Relaxed structures from a DFT study of a Si vacancy near the interface of Si2N2O on Si(001)

They can include metastable forms and reference structures, such as a clean host or a free molecule. Learned potentials proposed many of the starting structures, and made any amorphous part.

A periodic cell (H8N50O25Si160), relaxed in r2SCAN:
243
Lattice="11.5491 0 0 0 11.5491 0 -0.0578 0.2343 28.0609" pbc="T T T"
O 7.348 7.608 0.119
N 11.313 0.161 0.185
O 5.999 3.115 0.498
N 2.659 2.76 0.616
Si 2.555 4.511 0.602
Si 6.554 11.515 0.686
Si 1.394 0.033 0.817
Si 9.572 3.976 0.827
Si 1.351 7.677 0.918
Si 5.873 7.741 0.857
Si 9.696 0.105 0.988
Si 10.489 7.832 1.005
Si 6.014 2.017 1.798
Si 2.115 1.886 2.07
Si 9.667 5.933 2.14
Si 1.934 9.655 2.054
Si 5.979 9.711 2.128
Si 9.684 2.091 2.239
Si 5.711 5.897 2.236
Si 1.952 5.891 2.346
Si 9.783 9.699 2.268
Si 4.077 2.017 3.34
Si 3.941 9.78 3.382
Si 0.153 2.148 3.453
Si 7.726 2.108 3.479
Si 7.714 5.926 3.493
Si 11.53 5.813 3.612
Si 3.878 5.952 3.641
Si 7.82 9.664 3.575
Si 0.141 9.768 3.611
Si 3.979 0.138 4.795
Si 7.763 0.133 4.829
Si 3.932 3.916 4.815
Si 0.136 0.203 4.859
Si 7.753 3.996 4.867
Si 0.062 7.803 4.925
Si 3.929 7.915 4.901
Si 0.049 3.931 4.961
Si 7.758 7.785 4.96
Si 5.857 0.104 6.221
Si 2.052 0.155 6.21
Si 9.707 0.151 6.196
Si 2.024 3.928 6.223
Si 5.824 3.968 6.22
Si 9.651 3.945 6.266
Si 1.999 7.825 6.267
Si 5.824 7.832 6.3
Si 9.692 7.799 6.306
Si 1.999 2.04 7.617
Si 5.827 2.044 7.585
Si 9.656 2.031 7.623
Si 2.012 5.853 7.584
Si 5.802 5.863 7.621
Si 9.676 5.852 7.644
Si 1.992 9.775 7.598
Si 5.834 9.769 7.638
Si 9.678 9.777 7.605
Si 0.05 2.033 8.963
Si 7.728 2.031 8.98
Si 3.912 2.053 8.975
Si 0.082 5.825 8.957
Si 3.886 5.841 8.996
Si 7.731 5.847 8.99
Si 0.064 9.756 8.969
Si 3.899 9.761 8.994
Si 7.752 9.771 8.998
Si 0.042 0.132 10.344
Si 0.065 7.768 10.272
Si 3.88 7.788 10.301
Si 7.722 7.798 10.303
Si 7.718 0.147 10.381
Si 3.889 0.159 10.354
Si 0.051 3.924 10.378
Si 3.87 3.93 10.404
Si 7.72 3.922 10.39
Si 9.674 7.755 11.604
Si 9.665 0.128 11.709
Si 1.962 0.186 11.716
Si 9.664 3.91 11.747
Si 1.966 7.788 11.666
Si 5.786 7.751 11.663
Si 5.782 0.148 11.754
Si 1.942 3.917 11.804
Si 5.788 3.899 11.775
Si 9.66 9.673 12.931
Si 1.939 9.758 12.947
Si 9.616 5.881 13.036
Si 5.734 9.689 12.963
Si 5.793 5.841 13.088
Si 1.956 5.898 13.095
Si 5.761 2.026 13.244
Si 9.693 1.998 13.17
Si 1.925 2.015 13.257
Si 7.697 9.546 14.192
Si 3.81 9.701 14.328
Si 0.026 9.835 14.277
Si -0.024 6.006 14.379
Si 7.766 1.946 14.525
Si 3.888 5.821 14.487
Si 7.713 5.786 14.457
Si -0.003 2.05 14.689
Si 3.823 1.992 14.702
Si 7.67 11.366 15.584
Si 3.793 7.809 15.722
Si 7.606 7.753 15.728
Si -0.017 8.007 15.669
Si 0.014 4.203 15.844
Si 7.832 3.895 15.906
Si 3.812 11.439 15.906
Si 11.446 11.498 15.945
Si 3.826 4.02 16.066
Si 9.552 8.225 16.917
Si 5.858 10.681 16.893
Si 1.858 7.868 17.081
Si 5.658 8.161 17.083
Si 5.896 3.674 17.229
Si 9.359 11.114 17.17
Si 9.746 4.423 17.323
Si 1.814 4.646 17.317
Si 1.832 11.092 17.259
O 9.248 1.003 17.998
N 1.693 6.306 18.023
N 1.902 9.438 17.996
N 9.088 9.591 18.067
N 6.054 2.183 18.261
H 10.088 3.35 18.281
O 1.525 3.491 18.47
Si 9.755 6.584 18.472
O 5.328 7.263 18.466
N 1.932 0.639 18.608
N 6.291 4.686 18.641
Si 6.132 0.478 18.727
N 8.248 7.154 19.118
Si 1.724 2.189 19.407
Si 8.812 1.442 19.485
Si 6.609 3.246 19.509
Si 5.488 5.963 19.459
Si 8.287 8.852 19.502
N 11.016 7.054 19.636
N 4.848 11.178 19.61
Si 3.312 0.323 19.719
Si 1.112 6.559 19.673
Si 1.663 9.441 19.707
N 7.462 0.465 19.885
H 7.908 6.672 19.947
N 3.359 2.027 19.983
N 8.214 3.004 19.952
N 4.088 5.114 20.006
O 6.808 9.366 20.005
O 0.092 9.642 20.086
N 2.118 7.894 20.349
O 10.086 1.141 20.437
N 2.535 10.613 20.629
Si 4.093 3.393 20.68
Si 10.831 8.386 20.742
N 1.321 5.309 20.763
Si 5.483 9.985 20.795
N 0.769 2.481 20.893
O 5.687 3.096 20.858
O 6.227 6.423 20.9
N 9.22 8.81 20.958
Si 2.974 5.454 21.246
N 4.739 8.553 21.526
Si 7.433 0.34 21.603
Si 10.812 2.061 21.56
Si 8.398 3.271 21.663
Si 1.294 3.89 21.747
O 10.011 3.491 21.755
Si 3.069 8.106 21.835
N 3.012 3.859 21.877
N 5.968 11.139 22.023
H 7.678 4.463 22.091
Si 5.896 7.359 22.226
O 11.467 8.093 22.21
Si 2.383 10.757 22.3
N 8.632 10.972 22.366
N 7.987 1.783 22.478
N 3.055 6.552 22.528
Si 8.648 9.282 22.503
O 1.019 11.421 22.796
O 3.564 11.668 22.844
N 7.229 8.3 22.851
N 2.507 9.224 22.986
N 10.699 1.425 23.18
Si 5.095 0.321 23.285
Si 9.088 0.738 23.398
H 5.948 2.559 23.443
N 0.698 4.242 23.362
N 5.08 2.04 23.451
N 5.349 6.276 23.625
Si 10.995 8.019 23.763
H 7.002 8.436 23.836
Si 0.742 1.069 23.856
N 2.116 2.113 23.938
N 10.316 6.463 23.941
N 9.709 9.159 23.921
Si 3.71 5.936 24.023
O 7.705 5.555 24.24
Si 3.764 2.589 24.364
Si 11.208 5.084 24.354
N 3.373 4.294 24.475
Si 1.757 3.671 24.635
Si 2.093 9.335 24.637
N 0.795 8.162 24.835
H 1.62 10.652 24.923
N 5.427 11.4 24.882
N 8.52 11.64 24.925
Si 9.096 5.838 24.951
Si 6.314 5.869 24.981
N 9.869 4.309 25.114
H 5.37 10.437 25.186
Si 9.19 10.09 25.275
O 0.46 0.689 25.403
N 3.18 6.798 25.42
N 0.684 5.489 25.719
O 3.351 9.319 25.736
Si 1.482 6.961 25.848
O 6.398 7.281 25.795
Si 5.354 1.012 26.147
N 3.988 2.05 26.052
O 6.073 4.678 26.107
O 8.051 9.269 26.096
N 6.809 2.016 26.251
N 1.438 3.135 26.266
O 8.866 6.735 26.288
O 10.386 10.487 26.298
Si 8.22 1.025 26.402
N 9.768 1.764 26.446
Si 10.941 0.474 26.563
Si 9.754 3.453 26.571
Si 7.686 7.802 26.627
Si 3.493 7.978 26.657
Si 2.612 2.159 27.103
Si 6.754 3.535 27.128
Si 0.816 4.472 27.153
N 1.927 7.665 27.374
O 2.248 0.617 27.54
N 8.373 3.932 27.529
O 5.409 11.654 27.511
H 10.028 8.201 27.654
N 10.838 4.084 27.764
O 4.653 8.088 27.755
N 8.139 0.267 28.01

A periodic cell (H8N50O25Si160, charge -2), relaxed in r2SCAN:
243
Lattice="11.5491 0 0 0 11.5491 0 -0.0578 0.2343 28.0609" pbc="T T T"
O 7.338 7.588 0.139
N 11.311 0.162 0.199
O 5.966 3.002 0.416
Si 2.803 4.572 0.463
N 2.667 2.753 0.605
Si 6.543 11.503 0.71
Si 1.402 0.024 0.834
Si 9.562 3.993 0.831
Si 1.349 7.62 0.933
Si 5.858 7.619 0.92
Si 9.692 0.11 1.002
Si 10.487 7.816 1.024
Si 5.993 2.022 1.796
Si 2.115 1.91 2.041
Si 1.928 9.626 2.043
Si 5.724 5.629 2.097
Si 5.975 9.659 2.106
Si 9.671 2.105 2.245
Si 9.634 5.938 2.174
Si 1.953 5.78 2.263
Si 9.775 9.696 2.275
Si 4.063 2.045 3.34
Si 0.154 2.169 3.442
Si 3.941 9.777 3.372
Si 7.705 2.141 3.474
Si 3.914 5.965 3.54
Si 7.63 5.98 3.467
Si 0.006 5.835 3.582
Si 7.804 9.676 3.578
Si 0.141 9.772 3.609
Si 3.969 0.149 4.773
Si 0.131 0.219 4.845
Si 7.754 0.157 4.815
Si 3.928 3.968 4.789
Si 7.746 4.049 4.844
Si 0.045 3.96 4.947
Si 0.054 7.806 4.924
Si 3.921 7.884 4.856
Si 7.768 7.795 4.963
Si 5.845 0.118 6.208
Si 2.047 0.164 6.199
Si 9.7 0.168 6.187
Si 2.025 3.944 6.205
Si 5.816 3.983 6.198
Si 9.642 3.969 6.248
Si 2.005 7.836 6.247
Si 5.813 7.846 6.275
Si 9.691 7.832 6.309
Si 1.993 2.056 7.602
Si 5.821 2.061 7.57
Si 9.65 2.053 7.608
Si 2.006 5.866 7.572
Si 5.797 5.878 7.603
Si 9.672 5.873 7.634
Si 1.986 9.781 7.587
Si 5.825 9.777 7.621
Si 9.68 9.799 7.609
Si 0.078 5.842 8.95
Si 0.045 2.047 8.952
Si 7.721 2.044 8.969
Si 3.905 2.065 8.963
Si 3.882 5.854 8.984
Si 7.724 5.862 8.978
Si 0.065 9.775 8.971
Si 3.894 9.775 8.984
Si 7.743 9.786 8.988
Si 0.041 0.149 10.343
Si 3.884 0.172 10.348
Si 0.059 7.782 10.269
Si 3.874 7.801 10.292
Si 7.717 7.812 10.295
Si 7.711 0.16 10.375
Si 0.046 3.938 10.37
Si 3.865 3.942 10.395
Si 7.715 3.936 10.38
Si 9.668 7.767 11.601
Si 9.66 0.138 11.704
Si 1.96 0.201 11.716
Si 9.659 3.921 11.741
Si 1.961 7.8 11.662
Si 5.781 7.764 11.657
Si 5.776 0.161 11.751
Si 1.938 3.929 11.798
Si 5.782 3.91 11.769
Si 9.656 9.684 12.931
Si 1.935 9.77 12.947
Si 9.612 5.891 13.034
Si 5.729 9.701 12.962
Si 1.952 5.909 13.092
Si 5.787 5.852 13.084
Si 5.755 2.037 13.242
Si 9.688 2.007 13.167
Si 1.923 2.027 13.258
Si 7.692 9.557 14.193
Si 3.805 9.71 14.33
Si 0.022 9.843 14.279
Si -0.028 6.014 14.379
Si 7.761 1.954 14.524
Si 3.884 5.83 14.487
Si 7.708 5.795 14.455
Si 3.819 2.001 14.705
Si -0.008 2.058 14.689
Si 7.664 11.374 15.591
Si 3.788 7.816 15.726
Si 7.603 7.761 15.729
Si -0.02 8.014 15.673
Si 0.012 4.21 15.846
Si 7.826 3.903 15.905
Si 3.806 11.446 15.912
Si 11.444 11.505 15.95
Si 3.824 4.029 16.07
Si 9.549 8.23 16.922
Si 5.852 10.688 16.901
Si 1.854 7.872 17.089
Si 5.654 8.165 17.087
Si 5.894 3.677 17.235
Si 9.354 11.12 17.175
Si 9.741 4.431 17.321
Si 1.811 4.65 17.324
Si 1.828 11.098 17.269
O 9.245 1.006 18.008
N 1.69 6.309 18.031
N 1.897 9.442 18.005
N 9.085 9.596 18.073
N 6.053 2.185 18.265
H 10.078 3.357 18.281
O 1.525 3.489 18.471
Si 9.756 6.588 18.476
O 5.327 7.26 18.467
N 1.926 0.641 18.619
N 6.294 4.688 18.646
Si 6.127 0.479 18.739
N 8.247 7.159 19.119
Si 1.721 2.193 19.42
Si 8.81 1.441 19.497
Si 6.611 3.247 19.514
Si 5.487 5.963 19.467
Si 8.286 8.855 19.512
N 11.014 7.049 19.644
N 4.841 11.177 19.619
Si 3.305 0.321 19.736
Si 1.112 6.555 19.687
Si 1.656 9.44 19.718
N 7.458 0.466 19.893
H 7.903 6.676 19.946
N 3.359 2.027 19.989
N 8.212 3.003 19.96
N 4.089 5.112 20.011
O 6.805 9.369 20.009
O 0.083 9.636 20.088
O 10.089 1.143 20.441
N 2.115 7.895 20.356
N 2.522 10.612 20.639
Si 4.094 3.39 20.694
N 1.323 5.301 20.768
Si 10.828 8.38 20.755
Si 5.482 9.986 20.809
N 0.768 2.482 20.9
O 5.689 3.095 20.86
O 6.229 6.427 20.901
N 9.217 8.805 20.966
Si 2.975 5.45 21.255
N 4.739 8.551 21.526
Si 7.431 0.336 21.616
Si 10.812 2.061 21.573
Si 8.393 3.264 21.677
O 10.005 3.489 21.757
Si 1.297 3.885 21.774
Si 3.07 8.106 21.848
N 3.015 3.858 21.883
N 5.964 11.142 22.03
H 7.67 4.455 22.1
Si 5.894 7.355 22.238
O 11.465 8.088 22.217
Si 2.376 10.755 22.318
N 8.636 10.967 22.365
N 7.987 1.776 22.486
N 3.06 6.55 22.53
Si 8.651 9.278 22.518
O 1.018 11.427 22.812
O 3.56 11.687 22.816
N 7.226 8.302 22.856
N 2.516 9.224 23.001
N 10.695 1.423 23.187
Si 5.083 0.334 23.29
Si 9.09 0.726 23.413
N 5.057 2.054 23.444
N 0.691 4.238 23.364
H 5.933 2.552 23.524
N 5.351 6.272 23.62
Si 11.001 8.01 23.779
Si 0.741 1.079 23.877
H 7.02 8.406 23.85
N 9.712 9.153 23.928
N 2.094 2.138 23.952
Si 3.712 5.935 24.038
N 10.319 6.46 23.957
O 7.713 5.577 24.221
Si 3.738 2.592 24.381
Si 11.206 5.075 24.366
N 3.364 4.3 24.483
Si 1.734 3.711 24.7
Si 2.106 9.314 24.665
N 0.803 8.141 24.837
H 1.624 10.633 24.929
N 5.412 11.398 24.877
N 8.519 11.621 24.927
Si 9.095 5.832 24.965
Si 6.322 5.865 24.978
N 9.863 4.303 25.117
H 5.352 10.435 25.178
Si 9.191 10.076 25.294
O 0.455 0.66 25.406
N 3.186 6.818 25.408
N 0.735 5.433 25.697
O 6.399 7.273 25.793
O 3.363 9.311 25.759
Si 1.495 6.933 25.857
N 3.98 2.038 26.05
O 6.089 4.654 26.067
O 8.052 9.248 26.103
Si 5.354 1.011 26.15
N 6.819 2.003 26.197
N 1.418 3.11 26.298
O 8.858 6.723 26.299
O 10.386 10.479 26.31
Si 8.222 1.019 26.407
N 9.774 1.754 26.432
Si 10.945 0.468 26.582
Si 9.765 3.446 26.582
Si 7.675 7.788 26.658
Si 3.496 7.962 26.691
Si 2.608 2.147 27.128
Si 6.756 3.509 27.102
Si 0.863 4.47 27.245
N 1.909 7.673 27.364
O 2.242 0.592 27.538
N 8.369 3.915 27.52
O 5.42 11.656 27.508
H 10.013 8.207 27.677
N 10.832 4.091 27.766
O 4.66 8.068 27.776
N 8.135 0.278 28.016

A periodic cell (H8N50O25Si160, charge -2), relaxed in r2SCAN:
243
Lattice="11.5491 0 0 0 11.5491 0 -0.0578 0.2343 28.0609" pbc="T T T"
O 7.374 7.759 0.146
N 11.311 0.211 0.217
N 2.02 4.63 0.577
Si 6.497 0.153 0.671
Si 1.389 0.124 0.881
Si 2.955 3.165 0.898
Si 9.579 3.991 0.88
Si 1.34 7.768 0.897
Si 5.898 7.801 0.929
Si 9.675 0.158 1.01
Si 10.468 7.875 1.005
O 4.54 3.387 1.239
Si 5.933 2.424 1.384
Si 1.913 5.774 1.97
Si 5.861 5.777 2.033
Si 1.904 9.71 2.09
Si 5.924 9.837 2.105
Si 9.647 5.966 2.152
Si 9.591 2.111 2.302
Si 9.734 9.733 2.271
Si 1.956 1.794 2.457
Si 7.493 2.2 3.323
Si 3.9 5.773 3.344
Si 3.907 9.733 3.41
Si 4.093 1.769 3.469
Si 0.043 5.748 3.486
Si 7.67 6.016 3.477
Si 11.522 2.054 3.642
Si 7.751 9.718 3.565
Si 0.085 9.754 3.624
Si 3.867 3.816 4.723
Si 3.85 7.725 4.73
Si 7.629 0.21 4.764
Si 7.676 4.035 4.797
Si 0.05 7.735 4.863
Si 3.858 11.549 4.929
Si 0.002 0.117 4.977
Si -0.005 3.95 4.975
Si 7.73 7.823 4.951
Si 9.55 0.133 6.216
Si 1.997 3.907 6.192
Si 5.748 3.948 6.161
Si 9.566 3.949 6.231
Si 1.98 7.767 6.212
Si 5.74 7.769 6.211
Si 5.787 11.599 6.247
Si 1.942 0.072 6.294
Si 9.668 7.788 6.27
Si 1.945 2.022 7.609
Si 5.771 2.029 7.556
Si 9.595 2.035 7.608
Si 1.962 5.82 7.565
Si 5.747 5.831 7.583
Si 9.61 5.845 7.622
Si 1.923 9.683 7.618
Si 5.774 9.689 7.609
Si 9.612 9.742 7.605
Si 0.026 5.805 8.934
Si -0.004 2.023 8.951
Si 3.865 2.038 8.961
Si 7.669 2.019 8.965
Si 3.841 5.823 8.976
Si 7.67 5.828 8.971
Si -0.003 9.717 8.977
Si 3.851 9.723 8.986
Si 7.686 9.697 8.988
Si 0.006 0.113 10.33
Si 3.851 0.136 10.335
Si 7.671 0.111 10.346
Si 0.005 7.734 10.275
Si 3.84 7.76 10.299
Si 7.673 7.755 10.318
Si 0.003 3.912 10.369
Si 3.83 3.915 10.391
Si 7.675 3.906 10.38
Si 9.628 7.723 11.615
Si 5.747 0.127 11.739
Si 9.623 0.104 11.687
Si 1.929 0.173 11.704
Si 9.621 3.897 11.742
Si 5.74 7.727 11.674
Si 1.921 7.769 11.656
Si 1.903 3.907 11.792
Si 5.747 3.888 11.769
Si 1.912 9.745 12.938
Si 9.633 9.656 12.925
Si 9.585 5.859 13.049
Si 5.706 9.676 12.963
Si 5.758 5.822 13.098
Si 1.925 5.885 13.093
Si 1.899 2.004 13.246
Si 5.732 2.01 13.233
Si 9.66 1.978 13.155
Si 7.673 9.538 14.191
Si 3.782 9.694 14.329
Si 0.004 9.825 14.271
Si 11.502 5.993 14.384
Si 7.74 1.937 14.518
Si 3.855 5.813 14.495
Si 7.684 5.776 14.464
Si -0.028 2.039 14.678
Si 3.798 1.986 14.696
Si 7.658 11.361 15.584
Si 7.594 7.748 15.734
Si 3.778 7.806 15.73
Si -0.025 8 15.67
Si 0.006 4.192 15.849
Si 7.818 3.887 15.906
Si 3.793 11.438 15.908
Si 11.438 11.493 15.94
Si 3.808 4.011 16.073
Si 9.548 8.219 16.918
Si 5.845 10.686 16.892
Si 1.849 7.872 17.093
Si 5.649 8.164 17.088
Si 5.886 3.68 17.229
Si 9.357 11.116 17.165
Si 9.739 4.421 17.323
Si 1.805 4.646 17.332
Si 1.821 11.107 17.274
O 9.266 1.009 17.993
N 1.692 6.306 18.038
N 1.892 9.447 18.007
N 9.095 9.59 18.066
N 6.058 2.192 18.262
H 10.084 3.352 18.284
O 1.515 3.51 18.502
Si 9.767 6.583 18.478
O 5.328 7.272 18.479
N 1.931 0.667 18.618
N 6.289 4.698 18.638
Si 6.143 0.486 18.722
N 8.262 7.153 19.128
Si 1.726 2.214 19.445
Si 8.832 1.46 19.478
Si 6.619 3.259 19.504
Si 5.494 5.973 19.473
Si 8.304 8.853 19.505
N 11.029 7.051 19.644
N 4.851 11.187 19.599
Si 3.318 0.339 19.72
Si 1.128 6.559 19.697
Si 1.672 9.445 19.72
N 7.485 0.474 19.869
N 8.223 3.018 19.95
N 3.366 2.041 20.003
N 4.095 5.126 20.024
H 7.922 6.677 19.96
O 6.821 9.372 19.984
O 0.103 9.637 20.109
O 10.114 1.178 20.426
N 2.14 7.9 20.357
N 2.539 10.63 20.627
Si 4.104 3.405 20.704
N 1.337 5.328 20.809
Si 10.841 8.377 20.758
Si 5.499 9.986 20.78
N 0.788 2.516 20.942
O 5.702 3.114 20.851
O 6.242 6.432 20.91
N 9.233 8.815 20.961
Si 2.995 5.471 21.279
N 4.765 8.561 21.525
Si 7.461 0.342 21.589
Si 10.822 2.087 21.576
Si 8.404 3.282 21.667
O 10.015 3.514 21.763
Si 1.311 3.923 21.826
Si 3.098 8.119 21.846
N 3.033 3.877 21.905
N 5.991 11.143 21.982
H 7.675 4.467 22.098
O 11.476 8.062 22.217
Si 5.922 7.364 22.251
Si 2.395 10.779 22.302
N 8.658 10.982 22.359
N 8.005 1.786 22.465
Si 8.68 9.293 22.516
N 3.1 6.572 22.552
O 1.04 11.451 22.809
O 3.583 11.693 22.825
N 7.261 8.311 22.862
N 2.523 9.246 22.974
Si 5.126 0.342 23.234
N 10.709 1.444 23.186
N 5.087 2.064 23.345
Si 9.103 0.746 23.406
H 5.961 2.568 23.424
N 0.749 4.329 23.451
N 5.392 6.29 23.648
Si 11.04 8.033 23.788
Si 0.749 1.095 23.875
N 2.104 2.16 23.941
H 7.074 8.391 23.862
N 9.763 9.188 23.913
N 10.374 6.495 24.047
Si 3.754 5.956 24.065
Si 3.783 2.591 24.295
O 7.759 5.605 24.255
N 3.42 4.303 24.489
Si 11.276 5.136 24.502
Si 2.148 9.349 24.639
Si 1.803 3.701 24.71
N 0.859 8.167 24.828
N 5.544 11.413 24.792
H 1.657 10.66 24.93
N 8.566 11.653 24.925
Si 6.363 5.878 25.019
Si 9.13 5.857 25.021
H 5.634 10.447 25.069
N 9.922 4.343 25.187
Si 9.238 10.11 25.28
O 0.501 0.712 25.423
N 3.226 6.814 25.461
O 3.444 9.34 25.678
O 6.422 7.302 25.82
N 4.023 1.954 25.913
N 0.731 5.533 25.902
Si 1.535 7.007 25.906
Si 5.441 1.004 26.072
O 6.134 4.678 26.112
O 8.085 9.274 26.052
N 6.863 2.041 26.177
N 1.515 3.183 26.347
O 10.431 10.505 26.305
Si 8.261 1.061 26.401
N 9.82 1.782 26.421
O 8.861 6.741 26.356
Si 10.977 0.496 26.593
Si 9.81 3.462 26.63
Si 7.697 7.841 26.669
Si 3.553 8.04 26.673
Si 2.732 2.123 27.051
Si 6.777 3.515 27.221
Si 0.89 4.466 27.33
N 1.964 7.811 27.361
O 5.452 11.645 27.425
O 2.249 0.633 27.581
N 8.426 3.918 27.558
H 9.999 8.255 27.657
N 10.885 4.071 27.84
O 4.691 8.141 27.778
N 8.137 0.351 28.014

A periodic cell (H8N50O25Si160, charge -2), relaxed in r2SCAN:
243
Lattice="11.5491 0 0 0 11.5491 0 -0.0578 0.2343 28.0609" pbc="T T T"
O 7.364 7.592 0.147
N 11.309 0.246 0.185
N 3.48 3.167 0.209
O 6.122 3.028 0.458
Si 6.52 11.521 0.676
Si 9.527 3.967 0.805
Si 1.386 0.343 0.867
Si 5.889 7.627 0.936
Si 1.388 7.78 0.942
Si 9.689 0.144 0.994
Si 2.262 4.025 0.987
Si 10.508 7.847 1.024
Si 5.869 2.026 1.764
Si 1.916 9.842 2.039
Si 5.781 5.653 2.132
Si 9.677 5.933 2.145
Si 5.959 9.686 2.091
Si 9.564 2.105 2.28
Si 1.722 2.167 2.314
Si 2.046 5.96 2.306
Si 9.766 9.723 2.262
Si 3.903 2.097 3.275
Si 3.923 9.833 3.371
Si 7.578 2.121 3.475
Si 7.684 5.979 3.474
Si 0.042 5.813 3.57
Si 3.99 6.013 3.583
Si 7.787 9.694 3.567
Si 0.117 9.794 3.613
Si 11.442 2.084 3.706
Si 3.905 0.211 4.753
Si 7.698 0.156 4.835
Si 3.887 3.98 4.78
Si 7.712 4.037 4.845
Si 0.047 7.804 4.902
Si 3.912 7.945 4.874
Si 0.006 0.135 4.992
Si 11.531 3.989 5.023
Si 7.754 7.809 4.954
Si 5.779 0.14 6.206
Si 2.004 0.164 6.221
Si 1.995 3.958 6.221
Si 5.778 4 6.198
Si 9.594 0.128 6.279
Si 9.577 3.992 6.295
Si 1.986 7.849 6.25
Si 9.675 7.829 6.304
Si 5.803 7.871 6.283
Si 1.965 2.064 7.613
Si 5.791 2.078 7.573
Si 9.613 2.058 7.637
Si 1.977 5.88 7.581
Si 5.764 5.894 7.606
Si 1.955 9.784 7.604
Si 5.788 9.798 7.63
Si 9.623 5.892 7.663
Si 9.621 9.765 7.66
Si 0.018 2.052 8.964
Si 3.88 2.072 8.971
Si 7.684 2.055 8.987
Si 0.046 5.849 8.956
Si 3.854 5.863 8.991
Si 7.678 5.878 9
Si 0.032 9.774 8.985
Si 3.863 9.773 8.998
Si 7.689 9.776 9.022
Si 0.032 7.784 10.282
Si 3.848 7.802 10.307
Si 7.667 7.812 10.329
Si 0.018 0.152 10.351
Si 3.862 0.175 10.352
Si 7.685 0.165 10.387
Si 0.021 3.945 10.377
Si 3.841 3.948 10.4
Si 7.684 3.945 10.394
Si 9.639 7.769 11.609
Si 9.639 0.143 11.71
Si 1.94 0.202 11.72
Si 9.635 3.926 11.747
Si 1.936 7.799 11.671
Si 5.742 7.761 11.687
Si 5.752 0.161 11.761
Si 1.915 3.932 11.803
Si 5.755 3.914 11.78
Si 9.638 9.687 12.934
Si 1.919 9.771 12.949
Si 9.592 5.894 13.04
Si 5.708 9.704 12.977
Si 5.762 5.849 13.103
Si 1.934 5.908 13.1
Si 5.736 2.038 13.249
Si 9.671 2.011 13.17
Si 1.906 2.029 13.259
Si 7.678 9.557 14.197
Si 3.785 9.712 14.34
Si 0.009 9.842 14.278
Si 11.505 6.011 14.382
Si 7.747 1.955 14.526
Si 3.862 5.826 14.5
Si 7.692 5.796 14.461
Si 3.802 2.002 14.709
Si -0.022 2.057 14.69
Si 7.658 11.376 15.591
Si 3.779 7.816 15.732
Si 7.598 7.762 15.734
Si -0.024 8.012 15.67
Si 0.006 4.207 15.847
Si 7.82 3.904 15.904
Si 3.793 11.45 15.918
Si 11.438 11.503 15.947
Si 3.811 4.024 16.078
Si 9.551 8.225 16.92
Si 5.844 10.69 16.893
Si 1.847 7.869 17.09
Si 5.65 8.168 17.088
Si 5.889 3.68 17.229
Si 9.355 11.117 17.17
Si 9.738 4.427 17.321
Si 1.804 4.645 17.329
Si 1.817 11.1 17.274
O 9.26 1.011 17.994
N 1.683 6.305 18.031
N 1.89 9.44 18.002
N 9.093 9.592 18.069
N 6.06 2.189 18.258
H 10.079 3.353 18.279
O 1.516 3.49 18.482
Si 9.761 6.582 18.475
O 5.326 7.264 18.469
N 1.915 0.642 18.625
N 6.299 4.694 18.635
Si 6.131 0.482 18.726
N 8.252 7.149 19.114
Si 1.721 2.195 19.43
Si 8.823 1.446 19.483
Si 6.623 3.255 19.502
Si 5.489 5.963 19.463
Si 8.296 8.845 19.504
N 11.015 7.046 19.647
N 4.842 11.173 19.599
Si 3.306 0.317 19.727
Si 1.112 6.551 19.689
Si 1.657 9.435 19.715
N 7.474 0.462 19.869
H 7.909 6.669 19.943
N 3.364 2.022 19.983
N 8.222 3.005 19.954
N 4.087 5.113 19.999
O 6.81 9.357 19.974
O 0.085 9.632 20.088
O 10.1 1.145 20.429
N 2.119 7.889 20.352
N 2.528 10.605 20.631
Si 4.1 3.388 20.682
O 5.698 3.11 20.842
N 1.32 5.304 20.778
Si 10.833 8.376 20.759
Si 5.489 9.966 20.773
N 0.774 2.487 20.917
O 6.235 6.416 20.901
N 9.219 8.792 20.965
Si 2.979 5.449 21.248
N 4.748 8.539 21.504
Si 7.454 0.317 21.589
Si 10.817 2.053 21.573
Si 8.403 3.256 21.674
O 10.014 3.481 21.764
Si 1.298 3.895 21.794
Si 3.082 8.093 21.839
N 3.017 3.856 21.867
N 5.99 11.107 21.983
H 7.676 4.441 22.105
Si 5.9 7.35 22.236
O 11.479 8.1 22.221
Si 2.387 10.736 22.309
N 8.654 10.955 22.352
N 8 1.759 22.468
N 3.071 6.542 22.528
Si 8.662 9.268 22.52
O 1.022 11.386 22.815
O 3.578 11.656 22.808
N 7.235 8.295 22.856
N 2.537 9.208 22.993
Si 5.117 0.305 23.229
N 10.706 1.403 23.182
N 5.082 2.025 23.307
Si 9.095 0.712 23.406
H 5.959 2.522 23.401
N 0.731 4.285 23.411
N 5.353 6.287 23.628
Si 11.028 8.024 23.788
Si 0.75 1.05 23.865
N 2.105 2.111 23.877
H 7.034 8.388 23.852
N 9.727 9.154 23.932
Si 3.716 5.917 24.041
N 10.355 6.473 23.969
O 7.724 5.597 24.212
Si 3.782 2.552 24.265
N 3.403 4.263 24.432
Si 11.248 5.107 24.438
Si 1.79 3.638 24.652
Si 2.156 9.315 24.66
N 5.51 11.377 24.796
Si 9.111 5.844 24.949
N 0.834 8.167 24.851
H 1.723 10.651 24.94
N 8.521 11.605 24.915
Si 6.334 5.874 24.976
N 9.873 4.311 25.092
H 5.594 10.411 25.075
Si 9.21 10.078 25.298
O 0.499 0.671 25.412
N 3.177 6.756 25.447
O 3.431 9.268 25.729
O 6.415 7.281 25.798
N 4.035 1.961 25.877
N 0.635 5.53 25.853
Si 1.484 6.966 25.91
Si 5.403 0.979 26.068
O 6.083 4.659 26.052
O 8.075 9.251 26.116
N 6.836 2.008 26.162
N 1.492 3.16 26.27
O 8.872 6.724 26.294
O 10.403 10.503 26.311
Si 8.229 1.019 26.386
N 9.772 1.757 26.368
Si 9.733 3.442 26.541
Si 10.96 0.498 26.568
Si 7.695 7.788 26.663
Si 3.535 7.939 26.687
Si 2.865 2.365 27.096
Si 6.757 3.509 27.078
Si 0.796 4.405 27.245
N 1.958 7.699 27.399
O 5.449 11.634 27.434
N 8.361 3.934 27.473
O 2.322 0.89 27.662
N 10.785 4.017 27.75
H 10.05 8.208 27.668
O 4.684 8.006 27.788
N 8.132 0.311 28.009
